Calculated properties

Ti at the Σ3 (112)[1-10] symmetric tilt grain boundary in fcc Al, substituting on the most open Al site, one solute atom per 0.78 nm² by r2SCAN (remark: this method missed its lab check; may depend on the cell's size) => solute segregation energy, referenced to a substitutional site in bulk Al (negative values favour segregation) 0.20 eV